initially bare CoSi2(111), ending in a Si-Co-Si trilayer, after adsorbing 16.4 H per nm², 1.10 nm² cell by r2SCAN+rVV10 (remark: from a provisional projection) → mean ICOHP of the intact back bonds to Co before the modification (surface Si bonded to 1 H of the added atoms) -2.43 eV, mean ICOHP of the intact back bonds to Co after the modification (surface Si bonded to 1 H of the added atoms) -2.05 eV